{"formula": "(100) face of ZnCl2 in the δ phase", "case": "reaction Zn* + PEt3(g) → Zn(PEt3)* at a top Zn atom (originally bonded to 4 Cl), simulation cell with a 1.82 nm² cross-section parallel to the surface", "xc": "HSE06-D3(BJ)//r2SCAN+rVV10", "remark": "not checked against measurements", "ΔE_uptake of the ligand [eV]": -1.35}
{"formula": "indium phosphide (InP)", "case": "In_P, charge -1, spin 1/2, about Cs symmetry, nucleus: In with 4 P at 2.55 to 2.56 Å, 6.51 Å from the atom with the most spin, mean of 2 alike", "xc": "PBEsol on HSE06 geometries", "spin-up minus spin-down electron count in the atom's Voronoi cell [electrons]": 0.015}
{"formula": "amorphous indium zinc oxide with an atomic In:Zn ratio of 5:1", "case": "O atom (neighbours Zn at 1.93 Å (which has 4 O), Zn at 1.99 Å (4 O), In at 2.07 Å (6 O)), quenched, defect-free, sample ID 2, 1 eV broadening applied, energy calibrant: measured ZnO peak", "xc": "r2SCAN with a full core hole", "remark": "such values missed their lab check; a learned potential made the glass", "photon energy of the 5th of 5 absorption maxima at the oxygen K edge [eV]": 546.2}
{"formula": "clean (111) surface of gold", "case": "adsorbed product of the step TiCl4 → TiCl3* + Cl*, adsorbed at a surface density of 0.86 × 10¹⁴ per cm²", "xc": "r2SCAN on r2SCAN+rVV10 geometries", "remark": "the real surface's full reconstruction is left out; the product may have lower forms", "work function after adsorption [eV]": 5.56}
{"formula": "Si at the coincidence interface of Ir(111) with Al-terminated α-Al2O3(0001)", "case": "substituting on the most compressed Ir site, one solute atom per 0.77 nm², matched at 3:1 surface cells, rotated by 30°, Al2O3 strained by -1.1% and -1.1%", "xc": "r2SCAN", "remark": "not checked against measurements; an idealized interface, with no sites tried inside the Al2O3; the cell's two interfaces act on each other across the thin layer", "solute segregation energy, referenced to a substitutional site in bulk Ir (negative values favour segregation) [eV]": -0.51}
{"formula": "Sc single atom on a free-standing 1H-WS2 monolayer with a single O-for-S substitution in the top S layer", "xc": "rev-vdW-DF2 on r2SCAN+rVV10 geometries", "remark": "the same calculation in r2SCAN+rVV10 missed its lab check", "adsorption energy at the most stable site, relative to the isolated atom (positive = bound) [eV]": 3.04, "saddle-point energy for passing through, measured from the free-atom limit [eV]": 1.44, "ΔE at the most stable site, relative to an adatom on the defect-free sheet [eV]": -1.22, "transition-state energy for passing through the sheet, relative to an adatom on the pristine sheet [eV]": 3.25}
{"formula": "single Zr_Rh defect on a site 2.2 Å under the stepped (211) surface of Rh", "xc": "rev-vdW-DF2", "remark": "this method missed its lab check on pure metals", "substitution energy E_sub (Zr on the Rh site, elemental solid reference states) [eV]": -2.52, "energy change on moving the impurity to this site from an equivalent site 4.5 Å below the surface [eV]": -0.56}
{"formula": "amorphous Ga2O3", "case": "H atom (neighbours Ga at 1.64 Å (which has 4 O), Ga at 2.13 Å (4 O); nearest O at 2.48 and 2.55 Å) at an O vacancy holding one H (charge -1; as H on metal; the missing O was bonded to 3 Ga; nearest metals Ga at 2.0 Å, Ga at 2.0 Å, Ga at 2.6 Å, Ga at 2.7 Å and Ga at 3.0 Å)", "xc": "HSE06 on r2SCAN geometries", "remark": "such values missed their lab check, which had only other elements; a learned potential made the glass; metals trap two of the electrons", "C_Q(²H) [MHz]": 0.068, "ηQ": 0.04}
{"formula": "m-hafnium oxide", "case": "La_Hf, q = -1", "xc": "PBEsol (partly with r2SCAN force constants) + T-matrix", "remark": "not checked against measurements; the defect's scattering is probably a little low; a charged defect's resonance can depend on the cell's size; the host's anharmonic force constants fit less well than usual", "lowest frequency of resonant phonon scattering, identified from phase shifts, sharp or broad [THz]": 6.6}
{"formula": "amorphous In-Ga-Zn oxide (In:Ga:Zn = 2:1:3)", "case": "O atom (bonded to 2 In and 1 Zn at 1.94 to 2.15 Å), defect-free, quenched sample 3", "xc": "HSE06 on r2SCAN geometries", "remark": "such values missed their lab check; a learned potential made the glass; the sign means little, as η is near 1", "¹⁷O NMR quadrupolar coupling parameter C_Q [MHz]": 2.72}
{"formula": "(110) surface of copper, initially bare, with 1.4 sulfur atoms added per square nanometer", "case": "recoil ejection of S from the surface, momentum imparted along the outward normal to the topmost atom, S, held to the surface by 5 S-Cu bonds, 0.72 nm² surface cell at 0 K", "xc": "PBEsol on r2SCAN geometries", "remark": "the same calculation in r2SCAN missed its lab check on differences between elements' cohesive energies", "ΔE for removal of neutral S to infinity (all atoms frozen) [eV]": 5.65}
{"formula": "HZO (HfZrO4)", "sg": "Pc", "case": "F_O-Y_Hf pair, polar orthorhombic phase, Hf and Zr in alternate (001) planes, charge -1, spin 1/2, on the O site with 1 Hf and 2 Zr at a mean 2.11 Å, about C1 symmetry, nucleus: Hf with 7 O at 2.05 to 2.25 Å, 3.23 Å from the atom with the most spin", "xc": "HSE06", "remark": "hardly checked against measurements for such a metal; this charge is never the stable one; the isotropic part lacks core polarization", "isotropic component of the ¹⁷⁷Hf hyperfine tensor [MHz]": -8.11, "¹⁷⁷Hf dipolar HFC A_dip (A∥ = A_iso + 2A_dip) [MHz]": 3.16}
{"formula": "amorphous In-Ga-Zn oxide (In:Ga:Zn = 3:1:2)", "case": "Zn atom (neighbours O at 1.94, 2.04 and 2.06 Å; H at 1.62 Å; nearest metal In at 3.02 Å; 1.62 Å from the defect) at an O vacancy holding one H (charge -1; as H on metal; the missing O was bonded to 1 In, 1 Ga and 2 Zn; nearest metals Ga at 2.0 Å, Zn at 2.1 Å, Zn at 2.1 Å, In at 2.5 Å and Ga at 3.3 Å)", "xc": "LAK on r2SCAN geometries", "remark": "such values missed their lab check; a learned potential made the glass; it may ionize in a larger cell; metals trap two of the electrons, and in HSE06 such forms are almost never as stable as charge +1", "⁶⁷Zn quadrupole coupling constant (C_Q) [MHz]": 25.8, "ηQ": 0.60}
{"formula": "hydroxyl-covered wurtzite-type ZnO(0001) bearing 5.6 bridge-bonded OH groups per square nanometer", "case": "O atom (bonded to C, and to Zn of the surface; O-C 1.30 Å, O-surface Zn 2.07 Å) of intact adsorbed Mo(CO)6, adsorbed at a surface density of 0.92 × 10¹⁴ per cm²", "xc": "HSE06 ΔSCF on r2SCAN+rVV10 geometries", "remark": "not checked against measurements; the slab has an unscreened polarization field; a bond of the surface opens", "core-level O 1s binding-energy shift relative to O bonded to C in gaseous hexacarbonylmolybdenum [eV]": -5.95}
{"formula": "amorphous gallium zinc oxide with an atomic Ga:Zn ratio of 5:1", "case": "Zn atom (bonded to 4 O; 3.61 Å from the defect) at an O vacancy holding one H (charge -1; as H on metal; the missing O was bonded to 3 Ga; nearest metals Ga at 1.6 Å, Ga at 2.1 Å, Ga at 2.2 Å, Zn at 3.2 Å and Ga at 3.6 Å)", "xc": "LAK on r2SCAN geometries", "remark": "such values missed their lab check; a learned potential made the glass; metals trap two of the electrons", "⁶⁷Zn quadrupole coupling constant (C_Q) [MHz]": 15.7}
{"formula": "the aqueous reaction H2O2 + Si(OH)3(OBF2) → BF2(OOH) + Si(OH)4", "case": "undissociated molecules at 1 mol/L in pure water, no explicit solvent", "xc": "ωB97M-V/SMD//B3LYP-D4", "remark": "checked against only a few measurements", "ΔG at 25 °C [kJ/mol]": 12.8, "ΔE_rxn (electronic) [kJ/mol]": 19.6}